Simulation summary

Within transition-state theory on ωB97M-V//r²SCAN+rVV10, the reaction Si-H* + HfCp(NMe2)3 → Si-NMe2* + HfH(C5H5)(NMe2)2 (HfCp(NMe2)3 = (cyclopentadienyl)tris(dimethylamido)hafnium) on Si0.5Ge0.5(100)-(2×1), with one H on each dimer atom (1.22 nm² cell, gas at 10 Pa) (remark: r2SCAN+rVV10 missed its lab check on sticking probabilities; one random arrangement of the alloy; with estimated vibrations) is found to have a decadic logarithm of the rate coefficient in s⁻¹ for reaction out of the adsorbed state at 250 °C of 3.1.
The reaction RuCp2 → C10H9Ru* + H* (by C-H scission, on the surface's metal atoms; RuCp2 = bis(cyclopentadienyl)ruthenium) on (110) face of molybdenum with a half monolayer of atomic oxygen adsorbed in threefold hollow positions (2×1 periodicity) (1.12 nm² supercell, gas pressure 10 Pa) was studied in transition-state theory on r²SCAN+rVV10 (remark: this method missed its lab check on sticking probabilities), where its Arrhenius activation energy of the reaction from the adsorbed state at 250 °C equals 0.64 eV, its log10 of the prefactor of the reaction from the adsorbed state in s⁻¹ at 250 °C equals 12.4, its decadic logarithm of the rate coefficient in s⁻¹ for reaction out of the adsorbed state at 250 °C equals 6.2, its lg(k_rev/s⁻¹), T = 250 °C equals 4.6 and its log10 of the reaction probability at 250 °C equals -2.9.
Within r²SCAN+rVV10, the reaction C8H11O2Si* + H2O → C8H12O3Si + H* at a full inhibitor layer of trimethoxy(phenyl)silane (bound by SiPh(OMe)3 + H* → SiC8H11O2* + CH4O; 2.1 per nm²) on OH-terminated amorphous SiO2 (4.1 OH nm⁻²) (simulation cell cross-section 1.45 nm²) (remark: this method missed its lab check on layers' densities and losses; a higher saddle may lie on the way; one patch of a glass that a learned potential made; the slab has a lower form) is found to have an energy barrier with respect to the adsorbed state of 1.67 eV and an E_TS − E(separated reactants) of 0.91 eV.
The reaction HfCl4 → HfCl3* + Cl* at a full inhibitor layer of butylsilane (bound by SiH3(nBu) → SiC4H10* + H2; 6.3 per nm²), less one molecule per cell, on Ru (0001), bare (1.57 nm² supercell, gas pressure 10 Pa) was studied in transition-state theory on r²SCAN+rVV10 (remark: not checked against measurements; from a constrained structure, not a true saddle; the inhibitors move aside, over an unknown barrier; the reference layer relaxed to a lower form; the top may be a constrained point on the way into the layer; with estimated vibrations), where its Arrhenius activation energy of the reaction from the adsorbed state at 250 °C equals 2.27 eV, its log10 of the prefactor of the reaction from the adsorbed state in s⁻¹ at 250 °C equals 12.4, its decadic logarithm of the rate coefficient in s⁻¹ for reaction out of the adsorbed state at 250 °C equals -9.5, its lg(k_rev/s⁻¹), T = 250 °C equals -0.6 and its log10 of the site-normalised forward rate (s⁻¹) at 250 °C, reverse step neglected equals -19.3.